Simulation summary

Ca7PtGa16Se16S16 (space group P2) / r²SCANh / volume: 23.8 Å³ per atom
HfTaC2 (space group P4/mmm), (110) surface / the study of adsorption in HSE06+D4 (starting from r²SCAN's structures) / adsorption energy of H by HSE06+D4: 0.01 eV / adsorption energy of N by HSE06+D4: 0.20 eV / adsorption energy of H less that of N by HSE06+D4: -0.20 eV
rhombohedral SrBiSe2 (space group R-3m) / r²SCAN+rVV10 / volume: 29.5 Å³ per atom
rhombohedral rubidium niobate (space group R3m) / r2SCAN / formation energy: -2.70 eV per atom